| Crystal | Symmetry | Case | Theory | Cleavage energy [J/m^2] |
|---|---|---|---|---|
| diantimony tritelluride | R-3m | two-dimensional structure, 1-layer slab | PBE+D3(BJ) | 0.48 |
| 2H-tungsten(IV) sulfide | P63/mmc | two-dimensional structure, number of layers: 4 | LDA | 0.33 |
| Cu2WP2Cl2 | Fmm2 | two-dimensional structure, 1-layer slab | r²SCAN+D3(BJ) | 0.36 |
| WMoS4 | Cm | two-dimensional structure, number of layers: 2 | LDA | 0.33 |
| InGaSe2 | P63mc | two-dimensional structure, number of layers: 4 | PET-OMAD-S+D3(BJ) (machine-learned potential) | 0.50 |
| Sn3GeSe8 | P2/m | two-dimensional structure, number of layers: 2 | MACE-MPA-0+D3(BJ) (machine-learned potential) | 0.39 |
| MoSeTe | R3m | sheet, 3 layers | PBE+D3(BJ) | 0.67 |
| niobium(IV) selenide | P63/mmc | two-dimensional structure, number of layers: 3 | PBE+D3(BJ) | 0.59 |